Simulation summary

At the r2SCAN shifted to the HSE06 gap level, AgTiTeO6 in C2/c shows a theoretical absorption onset relative to the band gap of 0.14 eV, a threshold energy for direct absorption of 10 per micrometer of 2.24 eV, a direct-transition absorption coefficient α(589 nm) of 2.0 per μm and an ideal solar cell efficiency for a 0.5 μm thick absorber with direct absorption only of 19.6 %.
At the r2SCAN+rVV10 shifted to the HSE06 gap level, KCaAlTe3 in Cmcm shows a theoretical absorption onset relative to the band gap of 0.53 eV, a threshold energy for direct absorption of 10 per micrometer of 3.82 eV, a direct-transition absorption coefficient α(589 nm) of 0.37 per μm and an ideal solar cell efficiency for a 0.5 μm thick absorber with direct absorption only of 12.0 %.